Computed values

We ran r²SCAN on TiWTc2 in No. 216 and found that its magnetic moment is 0.00 μB per atom. We ran r2SCAN+rVV10 on MgHfCr4Ga2 in P4/mmm and found that its hole mass in the heaviest direction is 1.03 mₑ, its holes' distance to the next band at their edge is 0.03 eV, its electrons' least distance to the next band, among the states near their edge is 0.09 eV and its holes' least distance to the next band, among the states near their edge is 0.00 eV. When NaAg3S2 in No. 227 is calculated with r2SCAN with independent particles and HSE06's gap, where absorption reaches 1 per μm (remark: 0.49 eV above the gap), the photon energy at which absorption reaches 1 per μm is 2.44 eV. We ran r²SCAN on M-NdTaO4 and found that its bulk modulus is 148 GPa.